{"compound": "A15 PtNb₃", "method": "MS1", "density of states N(E) averaged over approximately E_F ± 0.4 eV [states/eV per atom]": 1.055}
{"compound": "trigonal Ir₉Fe₂Cr", "space_group": "P3̄m1", "method": "HSE06", "density of states N(E) averaged over approximately E_F ± 0.4 eV [states/eV per atom]": 0.549, "spin polarization near the Fermi level [%]": 28.15, "largest on-site spin moment [μB]": 3.688}
{"compound": "Mo3WIr2Ni2", "space_group": "Fmm2", "method": "PBEsol", "density of states N(E) averaged over approximately E_F ± 0.4 eV [states/eV per atom]": 0.747, "Voigt–Reuss–Hill shear modulus [GPa]": 143.4, "aggregate Young's modulus Y (VRH) [GPa]": 372.0, "maximum zone-centre vibrational frequency of the computational cell [cm^-1]": 253.3, "alloy formation enthalpy from the Pmmm parent compounds Mo₂IrNi and W₂IrNi [meV atom⁻¹]": -2.238, "Poisson's ratio (Voigt–Reuss–Hill average)": 0.297}
{"compound": "tetragonal GaCdZr₄", "space_group": "I422", "method": "r2SCAN+SOC", "density of states N(E) averaged over approximately E_F ± 0.4 eV [states/eV per atom]": 1.055}
{"compound": "Cd3HgBi4As4", "space_group": "P3m1", "method": "HSE06", "density of states N(E) averaged over approximately E_F ± 0.4 eV [states/eV per atom]": 0.312, "alloy formation enthalpy from the P3m1 parent compounds HgBiAs and CdBiAs [meV atom⁻¹]": 4.191}
{"compound": "monoclinic NbZrSe₄", "space_group": "P2/m", "method": "r2SCAN", "density of states N(E) averaged over approximately E_F ± 0.4 eV [states/eV per atom]": 0.443}
{"compound": "orthorhombic Nb₂Ti₂SeS", "space_group": "Imma", "system": "+2.25% shear, axes [010] and [001]", "method": "HSE06+D3(BJ)", "density of states N(E) averaged over approximately E_F ± 0.4 eV [states/eV per atom]": 0.430, "strain energy [meV atom⁻¹]": 1.476, "shear stress [GPa]": 1.311}
{"compound": "BaCd2Sb2", "space_group": "Fmmm", "method": "SCAN", "density of states N(E) averaged over approximately E_F ± 0.4 eV [states/eV per atom]": 0.090}
{"compound": "orthorhombic In₃Ni₃Rh₃ScY₂", "space_group": "Imm2", "system": "(010) plane strained biaxially by +1%, remaining dimensions unchanged", "method": "r2SCAN+rVV10", "density of states N(E) averaged over approximately E_F ± 0.4 eV [states/eV per atom]": 0.639, "strain energy [meV atom⁻¹]": 3.144, "average in-plane stress (tensile positive) [GPa]": 2.897}
{"compound": "MgTaPt6", "space_group": "Cmmm", "method": "vdW-DF2", "density of states N(E) averaged over approximately E_F ± 0.4 eV [states/eV per atom]": 0.919, "maximum zone-centre vibrational frequency of the computational cell [cm^-1]": 214.9, "alloy formation enthalpy from the I4/mmm parent compounds TaPt₃ and MgPt₃ [meV atom⁻¹]": -2.745}
{"compound": "cubic W₃FeV₄", "space_group": "Im3̄m", "method": "PBEsol+SOC", "density of states N(E) averaged over approximately E_F ± 0.4 eV [states/eV per atom]": 0.675}
{"compound": "VRhPtZn", "space_group": "I-4m2", "method": "r2SCAN", "density of states N(E) averaged over approximately E_F ± 0.4 eV [states/eV per atom]": 0.590, "spin polarization near the Fermi level [%]": 36.88, "maximum zone-centre vibrational frequency of the computational cell [cm^-1]": 266.3, "largest on-site spin moment [μB]": 0.962}